| formula | space group | case | functional | remark | ω_max(Γ) [cm⁻¹] |
|---|---|---|---|---|---|
| Hf2NbZn | P4/mmm | - | HSE06 | without LO-TO splitting | 190 |
| Sc2ZrIn | P4/mmm | -2% biaxial strain in the (001) plane | PBEsol | without LO-TO splitting | 205 |
| LiHfPtTl | F-43m, No. 216 | - | MACE-MPA-0 (machine-learned potential) | without LO-TO splitting | 386 |
| Y₄Au₃Li | P4/mmm, No. 123 | under biaxial strain of +2.4% in the (001) plane, other dimensions fixed | r2SCAN | without LO-TO splitting | 301 |
| Ge₃Bi₂S₆ | R3m, No. 160 | - | rVV10 | without LO-TO splitting | 283 |
| Lu₂IrNi₃ | R-3m, No. 166 | - | HSE06 | without LO-TO splitting | 283 |
| TaRuCo | P6₃/mmc, No. 194 | uniaxial strain ε = +1.5% along [0001] | r2SCAN | without LO-TO splitting | 259 |
| K₂FeGeTe₄ | I-42m, No. 121 | uniaxial strain ε = +0.5% along [001] | r2SCAN | without LO-TO splitting | 257 |
| BaMgO₂ | P4/nmm, No. 129 | external pressure of 12 GPa | PBEsol | without LO-TO splitting | 639 |
| ordered Mg₀.₅Cd₀.₅GeP₁.₅As₀.₅ | P1, No. 1 | uniaxial strain ∥ [010]: +4.5%, transverse dimensions constant | r2SCAN | without LO-TO splitting | 354 |
| beta-SeO₂ | Pmc2₁, No. 26 | - | r2SCAN+D3(BJ) | without LO-TO splitting | 933 |
| BaRu₂Sb₂ | I4/mmm, No. 139 | - | HSE06 | without LO-TO splitting | 250 |